DFT (PBEsol) run on Zr₂GeAsTe₂ (P-4m2, tetragonal) finished: compression modulus = 99 GPa
DFT (r2SCAN) run on NiPt₂Zn (Cmmm, orthorhombic) finished: compression modulus = 213 GPa
r2SCAN+rVV10 run on AlGeP (P3m1, trigonal) finished: compression modulus = 85 GPa
DFT (PBEsol) run on Ba₅SrO₆ (C2/m, monoclinic) finished: compression modulus = 79 GPa
DFT (r2SCAN) run on FeZn₆ (C2/m, monoclinic) finished: compression modulus = 89 GPa
DFT (PBEsol) run on Zr₂IrAl₃ (P6₃/mmc, hexagonal) finished: compression modulus = 153 GPa
DFT (r2SCAN) run on Cu₅Au₃ (Cmmm, orthorhombic) finished: compression modulus = 158 GPa
r2SCAN+rVV10 run on Ag₂HgSnTe₄ (I-42m, tetragonal) finished: compression modulus = 44 GPa
r2SCAN+rVV10 run on SbTeSe4 (P-1) finished: compression modulus = 12 GPa
r2SCAN+rVV10 run on Cu2ZnIn2S5 (Cm) finished: compression modulus = 77 GPa
DFT (r2SCAN) run on CoAl₇Ru₈O₃₂ (P-1, triclinic) finished: compression modulus = 234 GPa
r2SCAN+rVV10 run on LaAgBi2 (P4/nmm) finished: compression modulus = 62 GPa
DFT (r2SCAN) run on Sc₆SeS₅ (C2/m, monoclinic) finished: compression modulus = 102 GPa
DFT (r2SCAN) run on Y₂Rh₂In (Immm, orthorhombic) finished: compression modulus = 109 GPa
r2SCAN+U run on La₉Ni₅O₁₉ (Fmm2, orthorhombic) finished: compression modulus = 132 GPa
DFT (r2SCAN) run on Ru₂CrSi (Fm-3m, cubic) finished: compression modulus = 273 GPa
DFT (r2SCAN) run on YAu4Si2 (Cmmm) finished: compression modulus = 124 GPa
r2SCAN+U run on SrV₁₀O₁₅ (Cmce, orthorhombic) finished: compression modulus = 172 GPa
DFT (r2SCAN) run on NaSn₃Se₆ (C2/m, monoclinic) finished: compression modulus = 24 GPa
DFT (r2SCAN) run on Cu₇Ga₅ (P-1, triclinic) finished: compression modulus = 127 GPa
DFT (r2SCAN) run on Hf₅BN₄ (Cmcm, orthorhombic) finished: compression modulus = 263 GPa
r2SCAN+rVV10 run on TlBaVO₄ (Pnma, orthorhombic) finished: compression modulus = 58 GPa
r2SCAN+rVV10 run on ordered Mg₀.₂₅Hg₀.₅Zn₀.₂₅Se (I-4, tetragonal) finished: compression modulus = 56 GPa
DFT (r2SCAN) run on Ca₇FeNb₈F₄₈ (P-1, triclinic) finished: compression modulus = 6 GPa